DFT results

With PET-MAD-S 1.6 (machine-learned potential), we obtain for the (010) facet of TaRu6Ga5 intermetallic (Cmmm) (12.8 Å film) a surface energy of 1.93 J/m². Calculations on a neutral Cd vacancy (site 1 of 3) in Cd5HgTe6 (R3) (24-atom cell, from the pure elements) with MACE-MPA-0 (machine-learned potential) yield a formation energy of 1.82 eV. With r2SCAN meta-GGA, we obtain for a neutral zirconium antisite on the zinc site (Zr_Zn) (next to 4 Al, 4 Zn and 4 Zr) in Zr2Zn3Al3 intermetallic (Pmmm) (32-atom cell, from the pure elements) a formation energy of 1.42 eV. Calculations on a copper-for-iron substitution (Cu_Fe) in cobalt iron silicide Co2FeSi (Fm-3m) (1 in 8) with rev-vdW-DF2 yield a density of states within about 0.4 eV of the Fermi level of 0.982 states/eV per atom, a spin polarisation near the Fermi level of -59.22 %, a net spin moment of the cell of 38.32 μB and a largest spin moment on one atom of 2.724 μB. With r2SCAN meta-GGA, we obtain for the (001) facet of sodium rhenium fluoride NaReF6 (Fm-3m) (12.6 Å film) (remark: doubtful: the run may have ended in a false, metastable or unconverged electronic or spin state) a density of states within about 0.2 eV of the Fermi level of 0.587 states/eV per atom. With HSE06 hybrid DFT, we obtain for the (110) facet of TaNbWRu intermetallic (F-43m) (9.0 Å film) (remark: doubtful: it includes the strain energy of another functional's geometry) a surface energy of 3.21 J/m². With SevenNet-0 (machine-learned potential), we obtain for InAl4As2Sb3 (R3m) a bulk modulus of 50 GPa. With r2SCAN meta-GGA, we obtain for a ruthenium-for-gallium substitution (Ru_Ga) (site 2 of 2) in calcium gallium oxide CaGa4O7 (C2/c) (1 in 16) a substitution energy of 5.20 eV. Calculations on Ti2MnFe intermetallic (P4/mmm) with SevenNet-0 (machine-learned potential) yield a shear modulus (Hill average) of 52.93 GPa, a Young's modulus (Hill average) of 143.1 GPa, an elastic constant C11 of 291.3 GPa, an elastic constant C12 of 94.15 GPa, an elastic constant C13 of 96.27 GPa and an elastic constant C33 of 295.3 GPa. Calculations on Ti5TaCo4 intermetallic (P4/mmm) with r2SCAN+rVV10 yield a density of states within about 0.2 eV of the Fermi level of 0.682 states/eV per atom, a spin polarisation near the Fermi level of 37.36 % and a largest spin moment on one atom of 1.407 μB. With HSE06 hybrid DFT, we obtain for In4GaP4As (Imm2) a theoretical smallest direct gap of 1.322 eV. With HSE12s, we obtain for the (010) surface of NbW3Mo6 (P21/m) (6.7 Å film) (remark: doubtful: it includes the strain energy of another functional's geometry) a surface energy of 3.55 J/m².